{"compound": "ordered Sn₀.₅Ge₀.₅Se", "space_group": "P2₁/m, No. 11", "method": "r²SCAN+rVV10", "elastic tensor component C11 [GPa]": 35.2, "elastic tensor component C12 [GPa]": 33.6, "elastic tensor component C13 [GPa]": 12.6, "elastic tensor component C22 [GPa]": 81.7, "elastic tensor component C23 [GPa]": 11.5, "elastic tensor component C33 [GPa]": 52.6}